We ran HSE06 on Ag3SbO4 (P-43n) and found that its volume per atom is 16 Å³/atom.
We ran HLE17 on BaHfAs2O8 (C2/m) (remark: doubtful) and found that its CBM effective mass is 1.00 m₀.
We ran r2SCAN on CuAl (Pm3̄m) (under biaxial strain of +1.6% in the (001) plane) and found that its lowest zone-centre optic mode frequency (negative when imaginary) is 260.5 cm^-1.
We ran r2SCANh on Ag2ZnSiS4 (I-4) and found that its volume per atom is 21 Å³/atom.
When B2NP (R3m) (+3% biaxial strain in the (10-10) plane) is calculated with r2SCAN, the energy relative to the unstrained structure is 26.22 meV atom⁻¹ and the average in-plane stress (σxx + σyy)/2 (tensile > 0) is 15.32 GPa.
We ran PBEsol on Cu₆BSn₂ (Fm3̄m) (remark: doubtful) and found that its electronic density of states near the Fermi level (within about 0.2 eV) is 0.344 states/eV per atom.
When ClF₃ (Cmc2₁) is calculated with rVV10 (remark: without LO-TO splitting), the highest Γ-point phonon frequency is 663 cm^-1.
We ran PBEsol on CoAg₂SnSe₄ (I4̄) (remark: not the ground state) and found that its theoretical density is 5.946 g/cm3, its average nearest-neighbor distance ⟨dNN⟩ is 2.426 Å, its cell parameter a is 5.891 Å, its c is 11.41 Å and its average Co-site bond length (4 nearest neighbors) is 2.322 Å.
We ran HSE06 on spinel MgV2O4 (Fd-3m) (+1% biaxial strain in the (001) plane) (remark: not the ground state) and found that its magnetic moment is 0.6 μ_B/atom.
When InAl₃Sb₄ (P3m1) (under biaxial strain of +1% in the (112̄0) plane) is calculated with r2SCAN+D3(BJ), the volume per atom is 31 Å³/atom.
When Ca3Zn2Ga (P4/mmm) (-1% biaxial strain in the (100) plane) is calculated with HSE06, the lowest zone-centre optic mode frequency (negative when imaginary) is 81.40 cm^-1.
We ran PET-MAD-S 1.6 (machine-learned potential) on Pt₂CuIn (Fm3̄m) and found that its volume per atom is 15 Å³/atom.
When Sc₂S₂Se (Immm) is calculated with PBEsol, the static k value is 21.
We ran OFR2 on BeCd₃Te₄ (Cm) and found that its computed Eg is 1.2 eV.
We ran PBEsol on PbH₂CdO₂Cl₂ (P3m1) and found that its static k value is 13.
When Mg2SnO4 (Cmc21) is calculated with r2SCAN, the volume per atom is 11 Å³/atom.